First-principles data

r2SCAN+rVV10 predicts that AgCs<sub>2</sub>I<sub>6</sub>Sc in Fm-3m has a max. NQR freq. (I) of 141 MHz.
r2SCAN+U gives CaFe<sub>3</sub>O<sub>12</sub>Ti<sub>4</sub> in Im-3 a max. NQR freq. (Ti) of 0.419 MHz, an electric field gradient (EFG) V<sub>zz</sub> at oxygen nuclei of -1.30 ×10²¹ V/m², a η<sub>Q</sub>(O) of 0.21, an abs(C<sub>Q</sub>) for O of 0.806 MHz and a max. NQR freq. (O) of 0.240 MHz.
r²SCAN gives Ba2PtHfO6 in Fm-3m a max. NQR freq. (O) of 2.17 MHz.
r2SCAN+rVV10 gives Ac<sub>2</sub>I<sub>2</sub>S in R-3m a max. NQR freq. (I) of 16.4 MHz.
r2SCAN+U+rVV10 predicts that I<sub>8</sub>Mn<sub>2</sub>PbRb in P-3 has a max. NQR freq. (Mn) of 0.990 MHz.
r2SCAN+U gives quadruple perovskite Cu<sub>3</sub>HoMn<sub>4</sub>O<sub>12</sub> a max. NQR freq. (O) of 1.31 MHz.
r2SCAN+rVV10 predicts that Cs2KIrI6 in Fm-3m has a max. NQR freq. (I) of 293 MHz.
r²SCAN predicts that strontium yttrium tantalate (Sr<sub>2</sub>YTaO<sub>6</sub>) in Fm-3m has a max. NQR freq. (O) of 0.374 MHz.
r²SCAN gives Ba<sub>2</sub>LuCmO<sub>6</sub> in Fm-3m a max. NQR freq. (O) of 0.576 MHz.
r2SCAN+rVV10 gives Br<sub>6</sub>Fr<sub>2</sub>InTl in Fm-3m a max. NQR freq. (Br) of 98.5 MHz.
r²SCAN predicts that CaO<sub>4</sub>Y<sub>2</sub> in Fd-3m has a max. NQR freq. (O) of 0.053 MHz.
r2SCAN+rVV10 predicts that Br<sub>6</sub>HfInLi in P-31c has a max. NQR freq. (Br) of 57.6 MHz.
r2SCAN+rVV10 gives SrY2S4 in Fd-3m a max. NQR freq. (S) of 1.50 MHz.
r2SCAN+rVV10 gives AsFr<sub>2</sub>I<sub>6</sub>Rb in Fm-3m a max. NQR freq. (I) of 224 MHz.
r²SCAN gives double perovskite Ba<sub>2</sub>O<sub>6</sub>ScTa in Fm-3m a max. NQR freq. (O) of 0.100 MHz.
r2SCAN+rVV10 gives cubic caesium silver indium chloride a max. NQR freq. (Cl) of 13.9 MHz.